First-principles data

crystal & system & theory & remark & result \\
\hline
amorphous SiO2 surface with an OH density of 4.1 nm⁻² & reaction O-H* + SiMe3Cl → O-SiMe2Cl* + CH4 (first ligand exchange), 1.45 nm² cell & transition-state theory on r2SCAN+rVV10 & this method missed its lab check on barriers; one patch of a glass that a learned potential made & log10 of the gas-surface reaction rate in s⁻¹ per free site at a reactant gas pressure of 1 Torr and 100 °C -15.2; log10 of the gas-surface reaction rate in s⁻¹ per free site at a reactant gas pressure of 1 Torr and 200 °C -12.0; log10 of the gas-surface reaction rate in s⁻¹ per free site at a reactant gas pressure of 1 Torr and 300 °C -9.8; log10 of the gas-surface reaction rate in s⁻¹ per free site at a reactant gas pressure of 1 Torr and 400 °C -8.3; log10 of the rate coefficient in s⁻¹ for crossing the barrier out of the adsorbed state at 100 °C -14.3; log10 of the rate coefficient in s⁻¹ for crossing the barrier out of the adsorbed state at 200 °C -8.8 \\
H-covered Si(110) & reaction AsH3(g) + H* → AsH2* + H2(g) (exchange with a surface group; the two bonds swap partners) at a surface Si atom, 1.25 nm² cell & transition-state theory on ωB97M-V//r2SCAN+rVV10 & not checked against measurements & log10 of the gas-surface reaction rate in s⁻¹ per free site at a reactant gas pressure of 1 Torr and 400 °C -14.1; log10 of the gas-surface reaction rate in s⁻¹ per free site at a reactant gas pressure of 1 Torr and 600 °C -10.1; log10 of the gas-surface reaction rate in s⁻¹ per free site at a reactant gas pressure of 1 Torr and 800 °C -7.5; log10 of the gas-surface reaction rate in s⁻¹ per free site at a reactant gas pressure of 1 Torr and 1000 °C -5.7 \\